Computed values

compound	space group	functional	volume [Å³ per atom]
Pb3Cd3S2Se4	P3m1	r2SCAN	32.3
Ca4Zr3O10	I4/mmm	HSE06	14.0
Pt3RhIrLa	Imma	HSE06	18.0
TaTcIrAl	F-43m	PBEsol	14.7